DFT results

PBE0-D3(BJ)/SMD//B3LYP-D4 with 12 explicit outer waters run on ligand substitution reaction [Ga(H2O)6]³⁺ + C3H3NS → [Ga(C3H3NS)(H2O)5]³⁺ + H2O in water, ligand, in any protonation state: thiazole (remark: the same calculation in ωB97M-V/SMD missed its lab check; the method's mean absolute error on like measurements is 2.2 log units) finished: log K for binding at 25 °C = 6.5
PBE0-D3(BJ)/SMD//B3LYP-D4 with no outer waters run on solution-phase equilibrium HO2⁻ + [Al(HO2)(H2O)5]²⁺ ⇌ [Al(HO2)2(H2O)4]⁺ + H2O (solvent: water), ligand, in any protonation state: peroxide (remark: the same calculation in ωB97M-V/SMD missed its lab check; the method's mean absolute error on like measurements is 8.8 log units) finished: log K for binding at 25 °C = 16.5
r²SCAN-D4/SMD//B3LYP-D4 with no outer waters run on formation of [Cd(C2H4NO2)(H2O)4]⁺ from [Cd(H2O)7]²⁺ and C2H4NO2⁻ with release of 3 H2O in aqueous solution, ligand, in any protonation state: glycinate (remark: the same calculation in ωB97M-V/SMD missed its lab check; the method's mean absolute error on like measurements is 8.8 log units) finished: log K for binding at 25 °C = 12.3
PBE0-D3(BJ)/SMD//B3LYP-D4 with 12 explicit outer waters run on aqueous equilibrium [Ni(H2O)6]²⁺ + C2H4O7P2⁴⁻ ⇌ [Ni(C2H4O7P2)(H2O)4]²⁻ + 2 H2O, ligand, in any protonation state: 1-hydroxyethane-1,1-diphosphonate (remark: the same calculation in ωB97M-V/SMD missed its lab check; the method's mean absolute error on like measurements is 2.2 log units) finished: log K for binding at 25 °C = 14.8
DLPNO-CCSD(T)/CBS//B3LYP-D4 plus ωB97M-V/SMD solvation with no outer waters run on ligand exchange [Y(H2O)8]³⁺ + Cl⁻ → [YCl(H2O)7]²⁺ + H2O in water (remark: the same calculation in ωB97M-V/SMD missed its lab check; the method's mean absolute error on like measurements is 9.5 log units) finished: log K for binding at 25 °C = 7.2
ωB97M-V/SMD//B3LYP-D4 with 12 explicit outer waters run on ligand exchange [Mn(H2O)6]³⁺ + F⁻ → [MnF(H2O)5]²⁺ + H2O in water (remark: this method missed its lab check; the method's mean absolute error on like measurements is 1.8 log units) finished: log K for binding at 25 °C = 6.5, standard Gibbs energy of reaction (Δ_rG°) at 25 °C = -37.2 kJ mol⁻¹
ωB97M-V/C-PCM//B3LYP-D4 with no outer waters run on the aqueous equilibrium [Mg(H2O)6]²⁺ + C2O4²⁻ ⇌ [Mg(C2O4)(H2O)4] + 2 H2O, ligand, in any protonation state: oxalate (remark: the same calculation in ωB97M-V/SMD missed its lab check) finished: log K for binding at 25 °C = 17.7
ωB97M-V/SMD//B3LYP-D4 with 12 explicit outer waters plus a DLPNO-CCSD(T) correction found without them run on substitution of C3H4N2 for H2O in aqueous [Zn(H2O)6]²⁺ to form [Zn(C3H4N2)(H2O)5]²⁺, ligand, in any protonation state: imidazole (remark: the same calculation in ωB97M-V/SMD missed its lab check; the method's mean absolute error on like measurements is 2.3 log units) finished: log K for binding at 25 °C = 4.5
ωB97M-V/SMD//B3LYP-D4 with 12 explicit outer waters run on substitution of C3H4N2 for H2O in aqueous [Ni(C3H4N2)(H2O)5]²⁺ to form [Ni(C3H4N2)2(H2O)4]²⁺, ligand, in any protonation state: imidazole (remark: this method missed its lab check; the method's mean absolute error on like measurements is 1.8 log units) finished: log K for binding at 25 °C = 4.5, standard Gibbs energy of reaction (Δ_rG°) at 25 °C = -26.0 kJ mol⁻¹
r²SCAN-D4/SMD//B3LYP-D4 with no outer waters run on formation of [Co(C6H4NO2)(H2O)4]⁺ from [Co(H2O)6]²⁺ and C6H4NO2⁻ with release of 2 H2O in aqueous solution, ligand, in any protonation state: picolinate (remark: the same calculation in ωB97M-V/SMD missed its lab check; the method's mean absolute error on like measurements is 8.8 log units) finished: log K for binding at 25 °C = 14.0
ωB97M-V/C-PCM//B3LYP-D4 with no outer waters run on reaction of [Co(H2O)6]²⁺ with CO3²⁻ in water to give [Co(CO3)(H2O)4] and 2 H2O, ligand, in any protonation state: carbonate (remark: the same calculation in ωB97M-V/SMD missed its lab check) finished: log K for binding at 25 °C = 25.3
LC-ωPBE-D3(BJ)/SMD//B3LYP-D4 with no outer waters run on complexation equilibrium [Cu(H2O)4]⁺ + C2H2N3⁻ ⇄ [Cu(C2H2N3)(H2O)] + 3 H2O in water, ligand, in any protonation state: 1,2,3-triazole (remark: the same calculation in ωB97M-V/SMD missed its lab check; the method's mean absolute error on like measurements is 8.8 log units) finished: log K for binding at 25 °C = 14.8
ωB97M-V/C-PCM//B3LYP-D4 with no outer waters run on aqueous equilibrium [Mg(H2O)6]²⁺ + C2H4O7P2⁴⁻ ⇌ [Mg(C2H4O7P2)(H2O)4]²⁻ + 2 H2O, ligand, in any protonation state: 1-hydroxyethane-1,1-diphosphonate (remark: the same calculation in ωB97M-V/SMD missed its lab check) finished: log K for binding at 25 °C = 39.7
ωB97M-V/SMD//B3LYP-D4 with no outer waters run on the aqueous equilibrium [Zn(SO4)(H2O)5] + SO4²⁻ ⇌ [Zn(SO4)2(H2O)4]²⁻ + H2O, ligand, in any protonation state: sulfate (remark: this method missed its lab check; the method's mean absolute error on like measurements is 8.1 log units) finished: log K for binding at 25 °C = 7.0, standard Gibbs energy of reaction (Δ_rG°) at 25 °C = -40.2 kJ mol⁻¹
r²SCAN-D4/SMD//B3LYP-D4 with no outer waters run on reaction of [Zn(H2O)6]²⁺ with C3H5NO2S²⁻ in water to give [Zn(C3H5NO2S)(H2O)2] and 4 H2O, ligand, in any protonation state: L-cysteinate (remark: the same calculation in ωB97M-V/SMD missed its lab check; the method's mean absolute error on like measurements is 8.8 log units) finished: log K for binding at 25 °C = 26.5
PBE0-D3(BJ)/SMD//B3LYP-D4 with 12 explicit outer waters run on solution-phase equilibrium CHO2⁻ + [Cu(H2O)6]²⁺ ⇌ [Cu(CHO2)(H2O)5]⁺ + H2O (solvent: water), ligand, in any protonation state: formate (remark: the same calculation in ωB97M-V/SMD missed its lab check; the method's mean absolute error on like measurements is 2.2 log units) finished: log K for binding at 25 °C = 3.5
PBE0-D3(BJ)/SMD//B3LYP-D4 with 12 explicit outer waters run on aqueous conversion of [Cu(NH3)3(H2O)]⁺ and NH3 into [Cu(NH3)4]⁺ and H2O (remark: the same calculation in ωB97M-V/SMD missed its lab check; the method's mean absolute error on like measurements is 2.2 log units) finished: log K for binding at 25 °C = 0.2
PBE0-D3(BJ)/SMD//B3LYP-D4 with 12 explicit outer waters run on aqueous equilibrium [Fe(H2O)6]²⁺ + C2H4O7P2⁴⁻ ⇌ [Fe(C2H4O7P2)(H2O)4]²⁻ + 2 H2O, ligand, in any protonation state: 1-hydroxyethane-1,1-diphosphonate (remark: the same calculation in ωB97M-V/SMD missed its lab check; the method's mean absolute error on like measurements is 2.2 log units) finished: log K for binding at 25 °C = 16.7
ωB97M-V/SMD//B3LYP-D4 with no outer waters run on substitution of C3H3NS for H2O in aqueous [Cu(H2O)6]²⁺ to form [Cu(C3H3NS)(H2O)5]²⁺, ligand, in any protonation state: thiazole (remark: this method missed its lab check; the method's mean absolute error on like measurements is 8.1 log units) finished: log K for binding at 25 °C = 2.8, standard Gibbs energy of reaction (Δ_rG°) at 25 °C = -16.0 kJ mol⁻¹
PBE0-D3(BJ)/SMD//B3LYP-D4 with no outer waters run on aqueous equilibrium [CdF3(H2O)2]⁻ + F⁻ ⇌ [CdF4]²⁻ + 2 H2O (remark: the same calculation in ωB97M-V/SMD missed its lab check; the method's mean absolute error on like measurements is 8.8 log units) finished: log K for binding at 25 °C = 8.4
ωB97M-V/C-PCM//B3LYP-D4 with no outer waters run on binding of Cl⁻ to [IrCl(H2O)5]²⁺ in aqueous solution to form [IrCl2(H2O)4]⁺ and H2O (remark: the same calculation in ωB97M-V/SMD missed its lab check; a structure keeps a stray imaginary mode) finished: log K for binding at 25 °C = 13.0
ωB97M-V/C-PCM//B3LYP-D4 with no outer waters run on substitution of C3H4N2 for H2O in aqueous [Ni(H2O)6]²⁺ to form [Ni(C3H4N2)(H2O)5]²⁺, ligand, in any protonation state: pyrazole (remark: the same calculation in ωB97M-V/SMD missed its lab check) finished: log K for binding at 25 °C = 5.0
DLPNO-CCSD(T)/CBS//B3LYP-D4 plus ωB97M-V/SMD solvation with no outer waters run on aqueous equilibrium [Al(SO4)(H2O)5]⁺ + SO4²⁻ ⇌ [Al(SO4)2(H2O)4]⁻ + H2O, ligand, in any protonation state: sulfate (remark: the same calculation in ωB97M-V/SMD missed its lab check; the method's mean absolute error on like measurements is 9.5 log units) finished: log K for binding at 25 °C = 14.1
PBE0-D3(BJ)/SMD//B3LYP-D4 with 12 explicit outer waters run on aqueous-phase ligand exchange [Cu(CH2N5)(H2O)] + CH2N5⁻ ⇌ [Cu(CH2N5)2]⁻ + H2O, ligand, in any protonation state: 5-aminotetrazolate (remark: the same calculation in ωB97M-V/SMD missed its lab check; the method's mean absolute error on like measurements is 2.2 log units) finished: log K for binding at 25 °C = 6.7
r²SCAN-D4/SMD//B3LYP-D4 with 12 explicit outer waters run on [Ru(H2O)6]³⁺(aq) + C4H5NO4²⁻(aq) ⇌ [Ru(C4H5NO4)(H2O)3]⁺(aq) + 3 H2O, ligand, in any protonation state: L-aspartate (remark: the same calculation in ωB97M-V/SMD missed its lab check; the method's mean absolute error on like measurements is 1.9 log units) finished: log K for binding at 25 °C = 22.5
ωB97M-V/SMD//B3LYP-D4 with no outer waters run on binding of Br⁻ to [AuBr(H2O)3]²⁺ in aqueous solution to form [AuBr2(H2O)2]⁺ and H2O (remark: this method missed its lab check; the method's mean absolute error on like measurements is 8.1 log units) finished: log K for binding at 25 °C = 26.3, standard Gibbs energy of reaction (Δ_rG°) at 25 °C = -150.0 kJ mol⁻¹
DLPNO-CCSD(T)/CBS//B3LYP-D4 plus ωB97M-V/SMD solvation with no outer waters run on aqueous conversion of [Au(H2O)2]⁺ and CH4N2S into [Au(CH4N2S)(H2O)]⁺ and H2O, ligand, in any protonation state: thiourea (remark: the same calculation in ωB97M-V/SMD missed its lab check; the method's mean absolute error on like measurements is 9.5 log units) finished: log K for binding at 25 °C = 19.3
r²SCAN-D4/SMD//B3LYP-D4 with no outer waters run on binding of F⁻ to [HfF3(H2O)5]⁺ in water to give [HfF4(H2O)2] and 3 H2O (remark: the same calculation in ωB97M-V/SMD missed its lab check; the method's mean absolute error on like measurements is 8.8 log units; a structure keeps a stray imaginary mode) finished: log K for binding at 25 °C = 24.7
ωB97M-V/SMD//B3LYP-D4 with 12 explicit outer waters run on solution-phase equilibrium C2F3O2⁻ + [Co(H2O)6]²⁺ ⇌ [Co(C2F3O2)(H2O)5]⁺ + H2O (solvent: water), ligand, in any protonation state: trifluoroacetate (remark: this method missed its lab check; the method's mean absolute error on like measurements is 1.8 log units) finished: log K for binding at 25 °C = 1.4, standard Gibbs energy of reaction (Δ_rG°) at 25 °C = -7.7 kJ mol⁻¹
PBE0-D3(BJ)/SMD//B3LYP-D4 with no outer waters run on C3H6NO3⁻ binding to [Fe(H2O)6]³⁺ in water to give [Fe(C3H6NO3)(H2O)4]²⁺ with release of 2 H2O, ligand, in any protonation state: L-serinate (remark: the same calculation in ωB97M-V/SMD missed its lab check; the method's mean absolute error on like measurements is 8.8 log units) finished: log K for binding at 25 °C = 26.6
ωB97M-V/SMD//B3LYP-D4 with 12 explicit outer waters run on binding of F⁻ to [CeF2(H2O)6]²⁺ in aqueous solution to form [CeF3(H2O)5]⁺ and H2O (remark: this method missed its lab check; the method's mean absolute error on like measurements is 1.8 log units) finished: log K for binding at 25 °C = 8.1, standard Gibbs energy of reaction (Δ_rG°) at 25 °C = -46.4 kJ mol⁻¹
ωB97M-V/SMD//B3LYP-D4 with no outer waters run on the aqueous equilibrium [Ru(H2O)6]³⁺ + C2F3O2⁻ ⇌ [Ru(C2F3O2)(H2O)5]²⁺ + H2O, ligand, in any protonation state: trifluoroacetate (remark: this method missed its lab check; the method's mean absolute error on like measurements is 8.1 log units) finished: log K for binding at 25 °C = 8.7, standard Gibbs energy of reaction (Δ_rG°) at 25 °C = -49.5 kJ mol⁻¹